{"formula": "LaPt2Ga3", "sg": "Cmcm", "xc": "DFT (r2SCAN)", "ρ × λ (worst axis) [×10⁻¹⁶ Ω m²]": 30.3}
{"formula": "V3NiP2", "sg": "Pmc21", "xc": "DFT (r2SCAN)", "ρ × λ (worst axis) [×10⁻¹⁶ Ω m²]": 39.0}
{"formula": "Cs2Pd2Au", "sg": "R-3m", "xc": "r2SCAN+rVV10", "ρ × λ (worst axis) [×10⁻¹⁶ Ω m²]": 106, "spin polarization of the current [%]": 2}
{"formula": "Sc8Ga2Si", "sg": "C2/m", "xc": "DFT (r2SCAN)", "ρ × λ (worst axis) [×10⁻¹⁶ Ω m²]": 45.5, "spin polarization of the current [%]": -13}
{"formula": "Mg2Pd3Sn", "sg": "R-3m", "xc": "DFT (r2SCAN)", "ρ × λ (worst axis) [×10⁻¹⁶ Ω m²]": 38.2}
{"formula": "NiAuZn", "sg": "Cm", "xc": "DFT (r2SCAN)", "ρ × λ (worst axis) [×10⁻¹⁶ Ω m²]": 21.3}
{"formula": "La3Mg4", "sg": "I4/mmm", "xc": "DFT (r2SCAN)", "ρ × λ (worst axis) [×10⁻¹⁶ Ω m²]": 27.0}
{"formula": "Y3CuAl2", "sg": "P4/mmm", "xc": "DFT (r2SCAN)", "ρ × λ (worst axis) [×10⁻¹⁶ Ω m²]": 20.6}
{"formula": "Ti2Fe2CoIrGa2", "sg": "P-4m2", "xc": "DFT (r2SCAN)", "ρ × λ (worst axis) [×10⁻¹⁶ Ω m²]": 313}
{"formula": "La3NiIn11", "sg": "P4/mmm", "xc": "DFT (r2SCAN)", "ρ × λ (worst axis) [×10⁻¹⁶ Ω m²]": 31.6}
{"formula": "La2MnSi2", "sg": "C2/m", "xc": "DFT (r2SCAN)", "ρ × λ (worst axis) [×10⁻¹⁶ Ω m²]": 721}
{"formula": "Ni2InTe", "sg": "Pbcm", "xc": "DFT (r2SCAN)", "ρ × λ (worst axis) [×10⁻¹⁶ Ω m²]": 16.9}